Computed values

We ran r2SCAN+rVV10 with HSE06 band edges on P42/mnm MgF2(100) on R-3m CuCrO2(1-102) and found that its valence-band offset (MgF2 minus CuCrO2) is -5.27 eV and its conduction-band offset (MgF2 minus CuCrO2) is 1.10 eV.

We ran HSE06 on copper(I) bromide (100) grown on aluminum arsenide (100), lattice match 2 (remark: not checked against measurements) and found that its valence-band offset (CuBr minus AlAs) is 0.45 eV and its conduction-band offset (CuBr minus AlAs) is 0.66 eV.